According to r²SCAN, Sr2Ir3PdSn4 (space group P-4m2, No. 115) has a Drude plasma frequency of 3.68 eV, a root-mean-square Fermi velocity of 4.12 ×10⁵ m/s, a ρλ of 16.5 ×10⁻¹⁶ Ω m², a lowest free-carrier plasma energy of 2.11 eV, a maximum plasma frequency of 4.25 eV and a product of bulk resistivity and mean free path (ρ0λ) along the optimal axis of 12.5 ×10⁻¹⁶ Ω m².

According to r²SCAN, Pr5Si3 (space group I4/mcm, No. 140) has a shortest Si–Si distance of 2.52 Å and a nearest-neighbour Pr–Si distance of 3.11 Å.

According to r²SCAN+rVV10, C3H6AuIN2S (space group P21/c, No. 14) has a 5d orbital population per Au atom (occupied states) of 9.6, a normalized first moment of the occupied Au 5d projected density of states about the VBM of -2.98 eV, a 2p orbital population per C atom (occupied states) of 2.6, a normalized first moment of the occupied C 2p projected density of states about the VBM of -6.25 eV, a 2p orbital population per N atom (occupied states) of 3.7 and a normalized first moment of the occupied N 2p projected density of states about the VBM of -6.52 eV.

At the r²SCAN level, LaRh(BO3)2 (space group R-3, No. 148) shows a VB1–VB2 splitting of 0.17 eV.